Simulation summary

| Compound | Space group | System | Method | Mean outward displacement of first-shell atoms from the defect site [Å] | Largest host-atom relaxation distance [Å] |
|---|---|---|---|---|---|
| Hf2CO | R-3m | neutral O vacancy, 28-atom cell | PBEsol | -0.013 | 0.056 |
| ordered Ge0.5Si2.5N4 | #82 | neutral nitrogen monovacancy (V_N) (next to 1 Ge and 2 Si), supercell size: 28 atoms | PBEsol | -0.093 | 0.346 |